Compound, Symmetry, Method, Mean atomic volume [Å3/atom]
YScCSe, P63mc, PET-OMAD-S (machine-learned potential), 18